Calculated properties

With HSE06, we obtain for K2CaSnO4 (space group C2/m) a ΔHf of -1.95 eV/atom.
With r2SCAN+rVV10, we obtain for Ba2CdO3 (space group Pnma) a ΔHf of -2.28 eV/atom.